Computed values

## LaRuB₄ (space group Pbam)
r2SCAN meta-GGA results
net magnetic moment μ: 0.00 Bohr magnetons per atom

## FeCoNi₂ (space group P4₂/mmc)
r2SCAN meta-GGA results
net magnetic moment μ: 1.50 Bohr magnetons per atom

## Ba₄ZnMo₃O₁₂ (space group Im3̄m)
r2SCAN meta-GGA results
remark: the magnetic order is undecided
net magnetic moment μ: 0.06 Bohr magnetons per atom

## Ba₆Ga₂O₃N₄ (space group P1̄)
r2SCAN meta-GGA results
net magnetic moment μ: 0.00 Bohr magnetons per atom